First-principles data

## hydroxylated (101) face of α-cristobalite SiO2 with 4.9 OH nm⁻² present as single silanols, band of the O-H stretch of weakly hydrogen-bonded OH bonded to Si (the higher in wavenumber of 2 such; 2 modes per cell) at the reacting site before the step O-SiMe3* + ZrCl4 → O-ZrCl3* + SiMe3Cl (earlier: SiMe3(NMe2) binds at O-H and loses NMe2 as HNMe2), simulation cell of 1.6 nm²
rev-vdW-DF2 results
remark: not checked against measurements
IR band intensity per simulation cell (electric field along the surface normal): 1.4 km/mol